Computed values

Compound	Space group	System	Theory	Remark	Result
removal of residual Cl from SiO$_2$ via Si–Cl cleavage by OH⁻(aq) in the cluster model Si(OSiH$_3$)$_2$(OH)-Cl	-	direct mechanism with no adduct intermediate, 3 additional explicit waters, etchant concentration 1 mol/L	r2SCAN-D4/SMD//B3LYP-D4	this method missed its lab check	Gibbs free energy of activation ΔG‡ at 25 °C for the greatest climb from the reactants or any previously reached minimum 47.6 kJ/mol; log10(k$_{Eyring}$/s⁻¹) per bond at 25 °C with 1 mol/L etchant 4.4
gas-phase reaction BH2(iBu) → BH + isobutane	-	-	PBE0-D3(BJ)	not checked against measurements	reaction enthalpy at 298 K 375.7 kJ/mol; entropy of reaction at 298 K and 1 bar 123 J/(mol K)
the reaction Ir(MeCp)(cod)* → Ir(cyclo[CCH2CH2CHCHCH2CH2CH])(MeCp)* + H* on Ir(111) precovered with 1.2 (MeCp) per nm²	-	1.61 nm² cell, cod: 1,5-cyclooctadiene	harmonic transition-state theory on optB88-vdW//rev-vdW-DF2	the same calculation in rev-vdW-DF2 missed its lab check on clean surfaces' barriers; the barrier may be too high, as the path starts above the reactants' lowest state; any barrier to entering the layer is left out; may be too fast, as any rise to the separated fragments isn't counted	log10 of the unblocked reaction probability per gas-surface encounter at 300 °C (no blocking by the layer) -1.9
low-density a-InGaZnO$_4$ (ρ = 4.75 g/cm³)	-	metal with a share of the trapped electrons at an O vacancy holding one H (charge -1; with two electrons trapped on metals)	LAK ΔSCF on r2SCAN geometries	not checked against measurements; a learned potential made the glass; without the cell's charged background, about 0.2 eV higher per unit of positive charge; some sites may ionize in a larger cell; most sites are probably less stable than at charge +1	Zn 2p XPS binding-energy shift from the element's average in the defect-free film (mean over 4 Zn-occupied sites) -0.23 eV; Zn 2p CLS (min. of 4 Zn sites, site BE minus average Zn BE in the defect-free film) -0.91 eV; shift in Zn 2p core-electron binding energy (ΔCEBE) from the Zn average of the film without defects, maximum of 4 zinc sites 0.42 eV
AlN	P63mc	Zr on Al's site at the I1 stacking fault on (0001), charge +1	PBEsol on r2SCAN geometries	not checked against measurements	dopant segregation energy at the site closest to the fault plane, taken from the side of the polar fault with the lower dopant energy, negative values meaning segregation is favored 0.023 eV; minimum segregation energy over sites near the planar fault, for the side of the polar fault on which the defect has the lower energy, negative if bound to the fault 0.017 eV
amorphous Al2O3 on amorphous InGaZn4O7	-	Al atom (bonded to 4 O at 1.81 to 2.05 Å and 1 N at 1.90 Å; bonded to the added N; 2.1 Å into the amorphous Al2O3 from the interface) at an O vacancy with added NH (charge 0; at the interface) in a stack	PBEsol ΔSCF on HSE06 geometries	atoms' shifts narrowly missed their lab check; one small model of the interface; includes a wider rearrangement of the stack; atoms move off their sites; the frozen core made Al's shifts 12% off in test molecules	Al 2p binding energy shift with respect to the same atom without the defect -0.40 eV; Al 2p binding-energy shift excluding final-state screening, vs. the same atom with no defect -0.33 eV; screening part of the defect-induced Al 2p core-level shift (same atom, with vs. without the defect) -0.07 eV
MoO(ads) → Mo(ads) + O(ads) on C-covered Mo(110) (7.1 C atoms/nm²)	-	cell cross-section 1.12 nm^2	optB88-vdW//rev-vdW-DF2	this method puts whole depositions too far uphill; the surface itself rearranges; the layer rearranges into a higher form than its reference, and a lower one may exist; the layer rearranges into a lower form than its reference; the layer has a lower arrangement that the search missed; the search may have missed a lower arrangement of the layer; may include a further rebuilding of the surface	ΔE$_{rxn}$ (species adsorbed separately) -0.04 eV
amorphous oxide of In and Ga in the atomic ratio 1:1	-	O atom (neighbours Ga at 1.83 Å (which has 5 O), In at 2.09 Å (6 O), In at 2.24 Å (6 O)), defect-free, melt-quenched sample 4, broadened by 1 eV, energy scale aligned to the experimental peak of ZnO	r2SCAN with a full core hole	such values missed their lab check; a learned potential made the glass	O K-edge onset energy (σ = 0.25 Mb) 531.77 eV; center of gravity of the O K-edge absorption from 528 to 548 eV 538.46 eV; energy of the 1st of 3 peaks in the oxygen K-edge X-ray absorption spectrum 534.2 eV; O K-edge XAS peak position (peak 2 of 3) 537.1 eV; photon energy at the 3rd of 3 O K-edge absorption maxima 545.8 eV
bare NiAl(110)	-	C atom (bonded to 3 H and C; one of 4 alike) of intact adsorbed Si(OEt)4, coverage 1.08 per nm²	r2SCAN ΔSCF on r2SCAN+rVV10 geometries	not checked against measurements; partly dissociated, with a bond stretched by over 18%; the hole is probably overscreened in this small cell	core-level C 1s binding-energy shift (relative to C bonded to 3 H and C in gaseous Si(OEt)4, after adding the adsorbate-free surface's work function) -0.56 eV; final-state (screening) part of the C 1s shift (relative to C bonded to 3 H and C in gaseous Si(OEt)4, after adding the adsorbate-free surface's work function) -1.79 eV
clean Ru(0001) surface	-	(diisopropylamino)silane adsorbed, cell footprint 1.01 nm², gas pressure set to 10 Pa	transition-state theory on r2SCAN+rVV10	a lower, reacted state exists	log10 of the equilibrium fractional coverage by the intact molecule at 250 °C, ignoring reactions -3.4
aqueous cleavage of the Si-H bond of Si(OSiH3)3-H (a cluster model of silicon's native oxide) by F⁻	-	plus 3 explicit H2O, etchant conc. 1 M, proceeding associatively	ωB97M-V/C-PCM//B3LYP-D4	this method missed its lab check; the change with temperature is unreliable	log10(k$_{Eyring}$/s⁻¹) per bond at 80 °C with 1 mol/L etchant -0.3
AlCl₃/chlorinated m-HfO₂(1̄11) with 2.3 terminal + 6.9 bridging Cl nm⁻²	-	adsorbed as the whole molecule, 0.76 per square nanometre	r2SCAN+rVV10	-	d$_{min}$(Al_ads-Cl_surf) 2.33 Å; largest Δr(Al–Cl) upon adsorption 0.055 Å
amorphous phase of In-Ga-Zn-O with 1:3:2 cation stoichiometry	-	Zn atom (neighbours O at 1.96, 2.00 and 2.00 Å; H at 1.69 and 2.07 Å; nearest metal Ga at 2.94 Å; 1.69 Å from the defect) at an O vacancy holding two H (charge 0; as two H on metals; the missing O was bonded to 1 In, 1 Ga and 2 Zn; nearest metals Zn at 1.7 Å, Ga at 1.9 Å, Zn at 2.3 Å, In at 2.4 Å and Zn at 3.5 Å)	HSE06 ΔSCF on r2SCAN geometries	not checked against measurements; a learned potential made the glass	E$_B$(Zn 2p) − ⟨E$_B$(Zn 2p, defect-free film)⟩ -0.04 eV
interstitial H in amorphous Ga-Zn oxide (Ga:Zn = 5:1)	-	-	HISS	a learned potential made the glass; the activation energy is too high, to judge by measurements	standard deviation across samples of the long-range diffusion barrier starting from the lowest-energy site, charge +1 0.31 eV
elementary step NH$_3$(ads) + I(ads) → NH$_2$(ads) + HI(ads) on the Si-terminated (10$\bar{1}$2) surface of NbSi$_2$	-	-	rev-vdW-DF2	this method missed its lab check	activation barrier from reactants adsorbed at infinite separation 1.37 eV
amorphous phase of In-Ga-Zn-O with 1:2:1 cation stoichiometry	-	H atom (neighbours Ga at 1.55 Å (which has 3 O); nearest O at 2.51 and 2.59 Å) at an O vacancy holding one H (charge -1; as H on metal; the missing O was bonded to 3 Ga; nearest metals In at 1.6 Å, Zn at 1.7 Å, In at 2.6 Å, Ga at 2.7 Å and Zn at 3.9 Å)	HSE06 on r2SCAN geometries	such values missed their lab check, which had only other elements; a learned potential made the glass; metals trap two of the electrons, and in HSE06 such forms are almost never as stable as charge +1	²H C_Q 0.080 MHz; asymmetry parameter η of the electric field gradient tensor 0.02
clean GaP(001)-(2×4) in the mixed-dimer model	-	reaction SiH4(g) → SiH3* + H* (dissociative adsorption; SiH3 goes to the P atom and H to the Ga atom) at the two atoms of one dimer (bare Ga and bare P), periodic surface cell, 2.36 nm²	r2SCAN+rVV10	-	transition-state interatomic distance of the Si–P bond made in the reaction 2.52 Å; transition-state interatomic distance of the H–Ga bond made in the reaction 1.70 Å; transition-state interatomic distance of the Si–H bond broken in the reaction 1.73 Å; lower bound on the TS imaginary frequency 310 cm^-1
amorphous oxide of In and Zn in the atomic ratio 1:1	-	O atom (bonded to 4 In; 3.83 Å from the defect) at interstitial H (charge +1; as a hydroxyl; nearest metals Zn at 2.4 Å, Zn at 2.6 Å, In at 2.6 Å, In at 2.8 Å and In at 3.0 Å)	LAK on r2SCAN geometries	such values missed their lab check; a learned potential made the glass; the sign means little, as η is near 1	¹⁷O NMR quadrupolar coupling parameter C_Q 1.70 MHz
interstitial La solute atom in amorphous Si:H with c_H = 10 at.%	-	for q = +2, averaged over cells with only the lowest-energy site of each counted	r²SCAN	this method missed its lab check; a learned potential made the glass; charge or spin leaves the guest in some cells	NN distance around La 2.76 Å
Ce-doped tetragonal Hf$_{0.5}$Zr$_{0.5}$O$_2$ (P42/nmc) with 6.25% of the cation sites substituted	-	in-plane lattice fixed to the polar phase's (111) plane at +1% biaxial strain, most stable orientation of this phase, one Hf$_{15}$Zr$_{15}$Ce$_2$O$_{64}$ special quasirandom structure	HSE06 on r2SCAN+rVV10 geometries	not checked against measurements	HOMO energy relative to the polar Pca2_1 film, anion-aligned -0.20 eV; CBM position referenced to the CBM of the polar Pca21 film, using anion alignment 0.10 eV
O$_2$* → 2 O* on Cl-precovered Rh(111) (6.0 Cl/nm²)	-	cell cross-section 1.01 nm^2	harmonic transition-state theory on optB88-vdW//rev-vdW-DF2	the same calculation in rev-vdW-DF2 missed its lab check on clean surfaces' barriers	log10 of the forward rate constant in s⁻¹ at 200 °C 10.3; log10 of the forward rate constant in s⁻¹ at 300 °C 10.8; log10 of the forward rate constant in s⁻¹ at 400 °C 11.1; common logarithm of the rate constant of the back reaction in s⁻¹ per site, at 300 °C and unit coverages -6.7
layered hexagonal (held flat) Ga0.75Sc0.25N with Lu on 16.7% of the cation sites	-	stress-free, one quasi-random Ga28Sc12Lu8N48 cell	r2SCAN+rVV10	not checked against measurements	a-axis lattice parameter 3.512 Å; c-axis lattice parameter 4.598 Å
copper (Cu)	No. 225	W solute atom at the (100) surface, substitutional W on a top-layer Cu site at the step foot of unreconstructed vicinal (9 $\bar{1}$ 1), 11.4 Å wide terraces, one W every 7.6 Å along the [011] step direction	RPBE on rescaled PBEsol geometries	relaxed with another moment than this method's	magnetic moment on the W atom 0.5 Bohr magnetons
NH$_2$/NH-terminated β-Si$_3$N$_4$(0001) (6.0 NH$_2$ nm⁻², 6.0 NH nm⁻²)	-	reaction N-H* + Si(OEt)4 → N-Si(OEt)3* + EtOH (first ligand exchange), periodic surface cell, 1.50 nm²	RPBE//r2SCAN+rVV10	not checked against measurements	adsorption energy prior to reaction, negative for binding 0.29 eV; reaction energy from separated reactants to separated products 0.62 eV; energy of reaction from isolated reactants to isolated products, at the best site identified 0.68 eV; energy change from separated reactants to products still adsorbed on the surface 1.21 eV; desorption energy of the volatile product -0.59 eV
clean (001) surface of GaAs in the β2(2×4) structure	-	reaction SiH4(g) → SiH3* + H* (dissociative adsorption; SiH3 goes to the As atom and H to the Ga atom) at a threefold atom at the trench's edge and the dimer atom that it bears (bare Ga and bare As), periodic surface cell, 2.55 nm²	rev-vdW-DF2//r2SCAN+rVV10	not checked against measurements	adsorption energy prior to reaction, negative for binding -0.29 eV; reaction energy with the separated reactants as the zero of energy, to the product -0.48 eV
Si$_{40}$O$_{70}$ model of amorphous SiOₓ with x = 1.75	-	reaction Si-Si + H2O → Si-OH + H-Si of one molecule with one Si-Si bond, at one 2.35 Å bond picked for a low product and as typical, with the attacked Si bonded to 3 O and 1 Si, and the leaving Si to 3 O and 1 Si at angles of 102°, 103° and 132° to the bond, at the transition state	r2SCAN+rVV10	the glass is a bond-switching model; other bonds change too	magnitude of the imaginary frequency with all other glass atoms fixed 1200 cm^-1; distance between the attacked and leaving Si atoms 2.64 Å; separation between the Si under attack and the incoming molecule's O 1.93 Å; O(molecule)–H(transferred) distance 1.29 Å; d(Si_leaving–H_transferred) 1.72 Å
gaseous AlCpCl2⁺	-	doublet, cation of: dichloro(cyclopentadienyl)aluminium	ωB97X-D3(BJ)	-	net Hirshfeld charge on the Al atom 0.54 e; Hirshfeld fragment charge of Cp 0.68 e; charge on each chlorine atom by Hirshfeld partitioning -0.11 e; spin population (Hirshfeld) of the aluminum atom 0.03; Hirshfeld spin population on the Cp ligand 0.85; Hirshfeld spin population per Cl atom 0.06
an isolated pair of neutral Ti and Sn atoms	-	lowest electronic state found, classical scattering by the repulsive part of the potential, by centre-of-mass energy	scalar-relativistic CCSD(T)	not checked against measurements; less sure, as one determinant describes the pair poorly	diffusion cross-section Q⁽¹⁾ at E = 100 eV 4.61 Å²; diffusion cross-section Q⁽¹⁾ at E = 300 eV 2.76 Å²; diffusion cross-section Q⁽¹⁾ at E = 1000 eV 1.43 Å²; diffusion cross-section Q⁽¹⁾ at E = 3000 eV 0.735 Å²
V single atom on pristine 1H-phase WS$_2$ monolayer, free-standing	-	-	rev-vdW-DF2 on r2SCAN+rVV10 geometries	the same calculation in r2SCAN+rVV10 missed its lab check; a lower state that displaces an atom of the sheet isn't counted	−ΔE$_{ads}$ at the most stable site, relative to the free atom 2.20 eV
amorphous Al2O3 with 7.2 OH per nm²	-	reaction [C5H7O2]* + MoOF4 → F* + [C5H7O2]MoOF3* at a full inhibitor layer of acetylacetone (enol) (bound by Hacac + OH* → C5H7O2* + H2O; 3.6 per nm²), less one molecule per cell,, 1.11 nm² cell, gas at 10 Pa	transition-state theory on HSE06-D3(BJ)//r2SCAN+rVV10	not checked against measurements; one patch of a glass that a learned potential made; the product can fall back, so it assumes a further step that takes 1 s; the slab has a lower form; with estimated vibrations	common logarithm of the net per-site reaction rate in s⁻¹ at 250 °C, competition from other reactions ignored -14.8; common logarithm of the net per-site reaction rate in s⁻¹ at 400 °C, competition from other reactions ignored -14.6; common logarithm of the net per-site reaction rate in s⁻¹ at 550 °C, competition from other reactions ignored -14.5
OsSi	Pm-3m	Os-Si divacancy	RPBE	the same calculation in r2SCAN missed its lab check on diffusion in compounds; a lower path may exist	migration energy barrier 2.38 eV; activation energy for diffusion (formation + migration), stoichiometric crystal at 300 °C 4.41 eV
1-dimethylamino-2-methyl-2-propanol adsorbed on α-cristobalite SiO2(101) with 4.9 single silanols per nm²	-	coverage 0.61 per nm², intact	rev-vdW-DF2//r2SCAN+rVV10	the same calculation in r2SCAN+rVV10 missed its lab check	E$_{ad}$ (negative values indicate attraction to the surface) -1.26 eV